Calculated properties

MnNb2Te6 [#12] by r²SCAN+rVV10 → largest on-site spin moment (sphere-integrated) 3.50 Bohr magnetons
Rb2ScNpTe4 [#10] by HSE06 hybrid DFT → calculated bandgap energy 1.40 eV